hexagonal Zr2Fe12P7(10-10) surface in P-6 | PET-MAD, on structures that it relaxed and DFT didn't (remark: on the Fe2P side of (10−10), next to Fe) | barrier to splitting adsorbed H2 by a learned potential, which relaxed the structures: 0.01 eV | transition-state energy for splitting H2 by a learned potential, which relaxed the structures: -1.02 eV | energy of H2's fragments side by side by a learned potential, which relaxed the structures: -1.46 eV